First-principles data

Bi₆SeO₁₂ (R3̄) by GW (G0W0@r2SCAN) -> calculated bandgap 3.30 eV
Ca2Mn(PO4)2·2H2O (P-1) by hybrid DFT (HSE06) -> calculated bandgap 5.81 eV
AgWSbO₆ (P3̄1c) by hybrid DFT (HSE06) -> calculated bandgap 1.87 eV
Mn₃O₂F₆ (P1̄) by hybrid DFT (HSE06) -> calculated bandgap 1.26 eV
Tl₃IrF₆ (Immm) by hybrid DFT (HSE06) -> calculated bandgap 3.35 eV
CoSCl (C2/m) by hybrid DFT (HSE06) -> calculated bandgap 2.43 eV
ordered K₀.₇₅Na₀.₂₅Si (P2₁/c) by DFT (r2SCAN) -> calculated bandgap 1.50 eV
Y2Mg2Cu15 (R-3m) by DFT (r2SCAN) -> calculated bandgap 0.00 eV
MnFe (C2/m) by DFT (r2SCAN) -> calculated bandgap 0.00 eV
Ba₂Pd₂As (C2/m) by r2SCAN+rVV10 -> calculated bandgap 0.00 eV
FeAlO₃ (R3̄) by r2SCAN+U -> calculated bandgap 2.47 eV
YAg₂InO₄ (P3̄m1) by DFT (r2SCAN) -> calculated bandgap 1.17 eV
Tl₃CeBi₃S₈ (R3̄m) by hybrid DFT (HSE06) -> calculated bandgap 1.13 eV
Ca3Cd(CO3)4 (R32) by DFT (r2SCAN) -> calculated bandgap 3.97 eV
Na2MnTi2Se6 (C2/m) by hybrid DFT (HSE06) -> calculated bandgap 0.94 eV
La₅Ru₂Pt (I4/mcm) by DFT (r2SCAN) -> calculated bandgap 0.00 eV